DFT results

At the r²SCAN level, B grain-boundary diffusion in the (11-23)[1-100] symmetric tilt GB of HCP Ru (remark: this method missed its lab check) shows an E_a along [1-100], with any defect formation energy included of 1.25 eV, an E_a along [11-2-2], with any defect formation energy included of 1.56 eV, an activation energy in the easiest direction minus the bulk value of -0.51 eV and a ΔQ + E_seg for the direction of lowest activation energy, with ΔQ = Q_gb − Q_bulk of -2.59 eV.